DFT results

Task: estimate the r2SCAN and r2SCAN+rVV10 result for BaS2Te (#44) (remark: signs depend on the cell's orientation).
Answer: ions' part of the Pockels coefficient (r51) 4.72 pm/V, ions' part of the Pockels coefficient (r33) 0.19 pm/V, ions' part of the Pockels coefficient (r42) 1.86 pm/V, ions' part of the Pockels coefficient (r13) 1.92 pm/V and ions' part of the Pockels coefficient (r23) 0.53 pm/V